Calculated properties

the (110) cubic LiRuIn2 surface (Fm-3m) (11.4 Å slab) was studied in PBEsol, where its work function equals 4.26 eV.
the (11-20) hexagonal ordered FeSe0.5Te0.5 surface (P-6m2) (5.8 Å slab) was studied in PW91, where its work function equals 4.51 eV.
A slab model of the (001) surface of ScSe (film thickness ~8 Å) was studied in PBE, where its density of states within about 0.2 eV of the Fermi level equals 0.537 states/eV per atom.
Within MACE-MPA-0 (machine-learned potential), beta-GaAlO3 (C2/m) is found to have a volume of 10.4 Å³ per atom.